{"formula": "(1̄11) facet of monoclinic HfO₂ hydroxylated to 2.3 terminal and 2.3 bridging OH sites per nm²", "case": "gain peak (mostly the bend of CH bonded to two C and Hf; the 3rd highest in wavenumber of 4 such) in the infrared difference spectrum (after less before, reacting groups only, field normal to the surface, 20 cm-1 line width) of the step O-H* + HfCp2Cl2 → O-Hf(C5H5)2Cl* + HCl, 1.3 nm² supercell", "xc": "r2SCAN+rVV10", "remark": "not checked against measurements; other bonds also changed, which the equation doesn't show; the product may have lower forms", "infrared intensity gained (per cell, as that of one line of the same height) [km/mol]": 1.0}
{"formula": "(001) face of silicon (2×1 structure, rest of the surface covered with H)", "case": "gain peak (mostly the symmetric Si-H stretch of SiH2 bonded to Cl and Si) in the infrared difference spectrum (after less before, reacting groups only, field normal to the surface, 20 cm-1 line width) of the step SiH2Cl2(g) → SiH2Cl* + Cl* (at the two atoms of one dimer (bare Si and bare Si)), 2.4 nm² supercell", "xc": "r2SCAN+rVV10", "remark": "not checked against measurements; the product may have lower forms", "infrared intensity gained (per cell, as that of one line of the same height) [km/mol]": 5.7}
{"formula": "GaN(10-10), with one NH2 on each top Ga and one H on each top N", "case": "gain peak (mostly the symmetric N-H stretch of weakly hydrogen-bonded NH2 bonded to Ga) in the infrared difference spectrum (after less before, reacting groups only, field normal to the surface, 20 cm-1 line width) of the step N-H* + HfCl4 → N-HfCl3* + HCl, 1.0 nm² cell", "xc": "r2SCAN+rVV10", "remark": "not checked against measurements; the product may have lower forms", "infrared intensity gained (per cell, as that of one line of the same height) [km/mol]": 7.4}
{"formula": "Ge(111):H with one H on every atop site", "case": "gain peak (mostly the rock of CH3 bonded to N; the higher in wavenumber of 2 such) in the infrared difference spectrum (after less before, reacting groups only, field normal to the surface, 20 cm-1 line width) of the step Ge-H* + Hf(NMe2)4 → Ge-Hf(NMe2)3* + HNMe2, 1.2 nm² supercell", "xc": "r2SCAN+rVV10", "remark": "not checked against measurements; the product may have lower forms", "infrared intensity gained (per cell, as that of one line of the same height) [km/mol]": 11}
{"formula": "OH-terminated α-Al₂O₃(0001) with 15.3 bridging OH nm⁻²", "case": "gain peak (mostly the O-H stretch of hydrogen-bonded OH bonded to two Al; the higher in wavenumber of 2 such) in the infrared difference spectrum (after less before, reacting groups only, field normal to the surface, 20 cm-1 line width) of the step O-H* + MoOCl4 → O-MoOCl3* + HCl, 1.4 nm² supercell", "xc": "r2SCAN+rVV10", "remark": "not checked against measurements; the product may have lower forms", "infrared intensity gained (per cell, as that of one line of the same height) [km/mol]": 110}
{"formula": "amorphous SiO₂ with 4.1 OH/nm²", "case": "gain peak (mostly the umbrella of CH3 bonded to Si) in the infrared difference spectrum (after less before, reacting groups only, field normal to the surface, 20 cm-1 line width) of the step O-H* + SiMe3(OEt) → O-SiMe2(OEt)* + CH4, 1.5 nm² supercell", "xc": "r2SCAN+rVV10", "remark": "not checked against measurements; one small patch, and a learned potential made the glass; the product may have lower forms", "infrared intensity gained (per cell, as that of one line of the same height) [km/mol]": 27}